Simulation summary

r²SCAN predicts that the recoil ejection of HfF4 from the surface of rearranged form of amorphous HfO2 with F, then modified (O replaced by 2 F: 2.5 per nm²) (kick along the outward normal to the group HfF4 as a whole with ligands that it shared with its neighbours, which has 1 Hf-F, 1 Hf-O and 3 F-Hf bonds to the surface and whose Hf lies 1.86 Å below the highest atom, 1.19 nm² cell at 0 K) (remark: a learned potential made the glass) has a length of its Hf-F bond to the surface (before the kick) of 2.17 Å, a length of its Hf-O bond to the surface (before the kick) of 1.95 Å, a mean length of its F-Hf bonds to the surface (before the kick) of 2.14 Å, a mean Hf-F bond length within the group (before the kick) of 2.04 Å, a total Bader charge of the group (before the kick) of -0.12 e and a Bader charge of the kicked Hf (before the kick) of 2.76 e.
LAK on r²SCAN geometries gives an H atom (neighbours Zn at 1.78 Å (which has 4 O), In at 1.85 Å (5 O); nearest O at 2.27 and 2.36 Å) at an O vacancy with one H 2.3 Å away (charge -1; as H on metal; the missing O was bonded to 1 In, 2 Ga and 1 Zn; the metals nearest to the vacant site are Ga at 1.6 Å, In at 1.7 Å, Ga at 2.5 Å, Zn at 2.6 Å and In at 3.7 Å) in amorphous In-Ga-Zn oxide (In:Ga:Zn = 1:2:1) (remark: such values missed their lab check, which had only other elements; a learned potential made the glass; metals trap two of the electrons, and in HSE06 such forms are almost never as stable as charge +1) a quadrupole coupling C_Q of ²H of 0.068 MHz and a field-gradient asymmetry η of 0.19.
ωB97M-V with measured sublimation enthalpies and rev-vdW-DF2's formation energy of the solid predicts that the reaction MoCl4(g) + 6 Si2Cl6(g) → MoSi2(s) + 10 SiCl4(g) (remark: this method missed its lab check) has a reaction enthalpy at 298 K of -6.28 eV.
r²SCAN+rVV10 predicts that the band of the bend of OH bonded to Si (mixed with the Si-O stretch of OH bonded to Si; 2 modes per cell) at the reacting site before the step O-SiMe3* + ZnEt2 → O-ZnEt* + SiMe3Et (earlier: SiMe3(NMe2) binds at O-H and loses NMe2 as HNMe2) on α-cristobalite SiO2(101) with 4.9 single silanols per nm² (1.6 nm² cell) has a share of the named motion in the band of 43 %.
harmonic transition-state theory on RPBE//rev-vdW-DF2 gives N₂O* → N₂* + O* on Ir(111) already carrying 2.9 × 10¹⁴ CH₂CHCH₂/cm² (A = 1.03 nm²) (remark: the reactant is unbound in this method, so this means little) a log10 of the forward rate constant in s⁻¹ (200 °C) of 12.8, a log10 of the forward rate constant in s⁻¹ (300 °C) of 12.8 and a log10 of the forward rate constant in s⁻¹ (400 °C) of 12.9.
rev-vdW-DF2 predicts that the reaction MoHCp(CO)3* → MoHCp(CO)2* + CO* on Mo(110) precovered with 1.7 (Cp) per nm² (A = 1.75 nm²) (remark: this method missed its lab check on clean surfaces' barriers; an earlier saddle may be higher; the clean surface's value is doubtful) has an energy of the transition state less that on the clean surface, both relative to the gas of -0.07 eV.
r²SCAN+rVV10 gives an O atom (in C4H13N2OSn; bonded to H and Sn, and to Zn of the surface; donating an H bond to O) of the adsorbed product of the step O-Sn(NMe2)3* + H2O → O-Sn(NMe2)2(OH)* + HNMe2 (earlier: Sn(NMe2)4 binds at O-H and loses NMe2 as HNMe2) on hydroxylated wurtzite ZnO(0001) (5.6 bridging OH/nm²) (coverage 0.92 × 10¹⁴ cm⁻²) (remark: the slab has an unscreened polarization field; the product may have lower forms) a bond length O-H of 0.97 Å, a bond length O-Sn of 2.18 Å, a bond length O-Zn (to the surface) of 2.02 Å, a hydrogen-bond length from H to its acceptor (donated to O) of 2.21 Å and a height above the adsorbate-free surface's top heavy atom of 0.7 Å.
ωB97M-V/SMD//B3LYP-D4 gives the reaction Si(OH)₃-OTi(OH)₃ + HF + H₃O⁺ (aqueous Si–O cleavage, Ti silicate cluster model) (associative route in 1 M pre-associated etchant with 3 extra explicit solvent waters) (remark: this method missed its lab check; the metal has fewer neighbors than in many solids, so may react far more easily than its film; the metal may hold too few waters; forms with a further bridge, which can be much lower, were left out) a Gibbs energy barrier at 25 °C (largest rise from the reactants or any minimum reached first) of 29.8 kJ/mol and a log10 of the Eyring rate per bond in s⁻¹ (25 °C, 1 mol/L of preassociated etchant) of 7.6.
GGA-PBEsol gives Au_3 supported on β-Si₃N₄ (101̄0) with 4.5 NH₂ per nm² and 4.5 NH per nm² (putative global minimum, unreacted with the surface) (remark: the same calculation in r2SCAN+rVV10 missed its lab check; may include a change of the surface itself) a binding energy per atom against isolated adatoms (positive if bound) of 1.22 eV, an energy to detach one atom as an isolated adatom of 0.82 eV, an energy per atom relative to the bulk metal of 1.29 eV and a binding energy per atom against free atoms (positive if bound) of 2.44 eV.
rev-vdW-DF2 gives the reaction NiCp2* → Ni(cyclo[CCHCHCHCH])(Cp)* + H* on Ni/Si-terminated NiSi(111) precovered with 5.2 Cl per nm² (A = 1.54 nm²) (remark: the layer rearranges into a higher form than its reference, and a lower one may exist; the search may have missed a lower arrangement of the layer) a C-H distance in the transition state (breaking bond) of 1.60 Å, a magnitude of the transition state's imaginary frequency (rigid slab) of 767 cm-1, a net Bader charge on the adsorbate in the transition state of -0.41 e and a zero-point correction to the forward barrier of -0.19 eV.
r²SCAN+rVV10 gives Sr-doped, O-deficient tetragonal Hf₀.₅Zr₀.₅O₂ (P42/nmc) with Sr on 3.12% of cation sites and compensating vacancies on 1.56% of O sites (epitaxial constraint: polar phase (001), biaxial strain -1%, orientation of lowest energy for this phase, 1 SQS, Zr₁₆Hf₁₅SrO₆₃) a mean Bader charge of Zr of 2.69 e.
r²SCAN predicts that an O atom (bonded to 3 Ga; 2.92 Å from the defect) at an O vacancy (charge +2; the missing O was bonded to 3 Ga; nearest metals Ga at 1.4 Å, Ga at 2.0 Å, Ga at 2.3 Å, Ga at 2.7 Å and Ga at 3.3 Å) in amorphous Ga₂O₃ (remark: such values missed their lab check; a learned potential made the glass) has a quadrupole coupling C_Q of ¹⁷O of 5.21 MHz and a field-gradient asymmetry η of 0.25.
r²SCAN predicts that Gd at the Al position in ordered Ga₀.₈₇₅Al₀.₁₂₅As (F4̄3m) (chemically ordered alloy) has a distance from the Gd atom to its nearest neighbour, As (charge 0) of 2.70 Å and a displacement of the Gd atom from the lattice site (charge 0) of 0.40 Å.
r²SCAN gives the complex formed by Ge at the Al position and a N vacancy in wurtzite AlN (charge -2, atom: Al with 3 N at 1.88 to 1.91 Å and 1 Ge at 2.36 Å, 2.4 Å from the defect) a Bader charge of Al (ground state) of 2.30 e and a change in the Bader charge of Al (from the perfect crystal) of -0.11 e.
r²SCAN+rVV10 gives ClF3 adsorbed on GaN(0001), with OH on three in four of the top Ga atoms and H2O on the rest (coverage 0.95 per nm², intact) (remark: the slab has an unscreened polarization field; the surface is metastable, as it has a lower form; at best metastable, as a reacted form is lower in r2SCAN+rVV10) a net Bader charge on the adsorbate of -0.26 e and a vacuum level shift on adsorption of 0.65 eV.
LAK on r²SCAN geometries predicts that Al-doped ZnTe (F-43m, 2.8×10²⁰ cm⁻³, 1.56% of Zn sites substituted) (ordered neutral dopants, r2SCAN+rVV10 lattice parameters of the pristine host, spin-orbit coupling neglected) (remark: not checked against measurements) has a dopant scattering potential for electrons (rms matrix element times cell volume, between states 0.90 Å⁻¹ apart and 0.42 eV from the band edge) of 140 eV Å³.